crystal; space group; method; result
CaAg10Zn2; Fmmm; DFT-r2SCAN; "avg. Bader vol. (Ca) 14.8 Å^3; avg. Bader vol. (Ag) 19.3 Å^3; avg. Bader vol. (Zn) 14.3 Å^3"
Fr2AgI5; Fmmm; r²SCAN+rVV10; "avg. Bader vol. (Fr) 45.2 Å^3; avg. Bader vol. (Ag) 28.9 Å^3; avg. Bader vol. (I) 51.4 Å^3"